DFT results

aminated monoclinic HfO2(001), with 3.8 bridging NH2 and 3.8 bridging OH per nm², reaction O-H* + MoF6 → O-MoF5* + HF, 1.06 nm² cell by HSE06-D3(BJ)//r2SCAN+rVV10 (remark: r2SCAN+rVV10 missed its lab check on barriers; a lower path may exist; the slab has a lower form) → ΔE_TS (vs. separated reactants) -0.50 eV, highest energy barrier from a minimum lying on the path itself 0.98 eV